First-principles data

Ni20Sn3B6 in Fm-3m, cubic, (110) slab, nonmagnetic calculation by r²SCAN → surface energy γ 2.11 J/m2